Formula & Symmetry & Functional & Mixing energy relative to AgIn$_2$Se$_3$I and LiIn$_2$Se$_3$I in the Cm structure [meV atom⁻¹] \\
\hline
LiAgIn4Se6I2 & P1 & PBEsol & -0.388 \\